crystal; space group; functional; result
orthorhombic CaFe2O4; Pmmn; r2SCAN+U; "average Bader volume of Ca 12.7 Å^3; average Bader volume of Fe 7.6 Å^3; average Bader volume of O 14.4 Å^3"
monoclinic Zr2GaSn; P2_1/m; r2SCAN; "400–700 nm absorption cross section per volume of a sphere in water in the small-particle limit 14 μm²/μm³; 700–1350 nm absorption cross section per volume of a sphere in water in the small-particle limit 5.7 μm²/μm³"
cubic CoSn2; Fm-3m; r2SCAN; "number of electrons in occupied 3d states per Co atom 8.1; DOS-weighted average of E − EF over occupied Co 3d states -1.29 eV; number of electrons in occupied 5s states per Sn atom 1.4; DOS-weighted average of E − EF over occupied Sn 5s states -7.65 eV; number of electrons in occupied 5p states per Sn atom 2.6; DOS-weighted average of E − EF over occupied Sn 5p states -3.68 eV"
tetragonal Ca2Cu2Ag; P4/mbm; r2SCAN; "imaginary part of the interband dielectric function at 0.5 eV 34; imaginary part of the interband dielectric function at 0.75 eV 49; imaginary part of the interband dielectric function at 1 eV 43; imaginary part of the interband dielectric function at 1.25 eV 29; imaginary part of the interband dielectric function at 1.5 eV 18; imaginary part of the interband dielectric function at 2 eV 7.0"
NpMn2Ge2; I4/mmm; r2SCAN; "number of electrons in occupied 4s states per Ge atom 1.3; DOS-weighted average of E − EF over occupied Ge 4s states -9.23 eV; number of electrons in occupied 4p states per Ge atom 3.2; DOS-weighted average of E − EF over occupied Ge 4p states -3.20 eV"
orthorhombic SrCa2Cu2; Cmc2_1; r2SCAN+rVV10; V/N 29 A^3/atom
hexagonal SnP3O9; P-6c2; r2SCAN; "average Bader volume of Sn 13.5 Å^3; average Bader volume of P 2.9 Å^3; average Bader volume of O 17.2 Å^3"
SrCaPtZn; Amm2; r2SCAN; "dNN(Pt–Zn) 2.54 Å; dNN(Ca–Zn) 3.05 Å; dNN(Sr–Pt) 3.21 Å"
hexagonal CaInGa; P6_3mc; r2SCAN; "unsigned quadrupole coupling constant (QCC) of In 114 MHz; maximum indium nuclear quadrupole resonance (NQR) frequency 19.0 MHz; electric field gradient (EFG) Vzz at gallium nuclei 3.03 ×10²¹ V/m²; EFG asymmetry (Ga) 0.00; unsigned quadrupole coupling constant (QCC) of Ga 12.5 MHz; maximum gallium nuclear quadrupole resonance (NQR) frequency 6.26 MHz"
monoclinic YSc2ZrN4; P2/m; r2SCAN; density of electronic states at εF 0.15 per eV per atom
monoclinic Hf5TiN5; C2/m; r2SCAN; "real permittivity ε′ at 633 nm -5.9; imaginary part of the dielectric constant at a wavelength of 633 nm 11"
beta-Ta; P-42_1m; r2SCAN; "imaginary part of the interband dielectric function at 3 eV 17; imaginary part of the interband dielectric function at 5 eV 11"
orthorhombic Au2Zn3Al; Cmcm; r2SCAN; "CIE L* 78; a* 0.00; CIELAB b* -3; C* (CIELAB color) 3"
orthorhombic SrNi5P2; Immm; r2SCAN; "Sr 4d contribution to N(EF) in states per eV per Sr atom 0.28; Ni 3d contribution to N(EF) in states per eV per Ni atom 0.74; P 3p contribution to N(EF) in states per eV per P atom 0.42"
LaCe2O4I; P4/mmm; r2SCAN+U; "dNN(Ce–O) 2.28 Å; dNN(La–O) 2.54 Å; dNN(Ce–I) 3.79 Å"
monoclinic YSb3O9; P2_1/m; r2SCAN; "average Bader volume of Y 12.2 Å^3; average Bader volume of Sb 9.0 Å^3; average Bader volume of O 13.3 Å^3"